First-principles data

harmonic transition-state theory on RPBE//rev-vdW-DF2 predicts that bond scission in SiH₃N(CH₃)₂* to give N(CH₃)₂* and SiH₃* on the CoSi(100) slab terminated by Co and Si and precovered with silicon at 13.7 atoms/nm² (in-plane cell area 1.17 nm²) (remark: may be too fast, as any rise to the separated fragments isn't counted) has a lg(k_fwd/s⁻¹) at 200 °C of 7.7, a lg(k_fwd/s⁻¹) at 300 °C of 8.5, a lg(k_fwd/s⁻¹) at 400 °C of 9.1 and a log10 of the probability of reaction per surface impingement from the gas at 300 °C of -9.8.
r²SCAN ΔSCF on r²SCAN+rVV10 geometries gives an O atom (in HO2; bonded to H and O, and to Zn of the surface; donating an H bond to O) of the adsorbed product of the step OH* + H2O2 → OOH* + H2O on hydroxylated wurtzite ZnO(0001), with 5.6 bridging OH per nm² (coverage 0.92 per nm²) (remark: the slab has an unscreened polarization field; the product may have lower forms; less sure, as electrons probably drifted into a level that the hole pulls down) a core-hole screening contribution to the O 1s BE shift relative to the substrate signal of 0.79 eV.
TASK gives an interstitial H atom close to the interface of a-Al₂O₃ with bixbyite-type In₂O₃(001) (bixbyite In₂O₃, d = 2.6 Å from interface 2, coordinated by 1 O for q = +1 and by 1 In for q = -1) (remark: one site in one model; the same calculation in HSE06 missed its lab check) an effective electron correlation energy, U_eff, of the defect in charge state 0 of -3.28 eV.
rev-vdW-DF2//r²SCAN+rVV10 gives the reaction Si-H* + ZrI4 → Si-ZrI3* + HI (ligand exchange on a hydrogen-ended surface) on Si(100)-2×1 fully terminated by H–Si–Si–H dimers (in-plane supercell area of 1.18 nm²) (remark: not checked against measurements) an adsorption energy E_ads of the reactant (negative = exothermic) of -0.52 eV, a reaction energy from separated reactants to separated products of 1.12 eV, a pre-desorption reaction energy E_rxn (vs. separated reactants) of 0.97 eV and a volatile by-product desorption energy of 0.15 eV.